Computed values

stannite Cu2ZnGeS4 (space group I-42m), temperature: 300, bands: hse06, carriers: electrons, doping: 19; phonons at Γ and the response to a field (r2SCAN); AMSET input static dielectric constant ε$_0$: 10.4; effective polar optical phonon energy: 36 meV
orthorhombic MgLi$_2$GeO$_4$ (space group #31); phonons at Γ and the response to a field (r2SCAN); AMSET input static dielectric constant ε$_0$: 5.9; effective polar optical phonon energy: 85 meV
monoclinic ScNbO$_8$Se$_2$ (space group #14); phonons at Γ and the response to a field (r2SCAN); AMSET input static dielectric constant ε$_0$: 9.0; effective polar optical phonon energy: 58 meV
orthorhombic calcium rhodium oxide CaRh$_2$O$_4$ (space group #62); phonons at Γ and the response to a field (r2SCAN); AMSET input static dielectric constant ε$_0$: 12.9; effective polar optical phonon energy: 52 meV